Simulation summary

We ran HISS on a (001)-oriented film of MgY2Se3 (~9 Å thick, indexed on the ordered crystal's axes) and found that its computed band gap is 0.0 eV.
We ran DFT-HSE06 on a neutral vacancy on the lanthanum sublattice (14-fold site) in La3GeN (space group C2/m) (supercell of 30 atoms) and found that its density of states within about 0.4 eV of the Fermi level is 0.560 states/eV per atom.